compound  space group  functional  mixing enthalpy with respect to P4/nmm HfGeSe and P4/nmm HfGeS [meV/atom]
tetragonal ordered HfGeSe₀.₅S₀.₅  P4mm  DFT (LDA)  12.96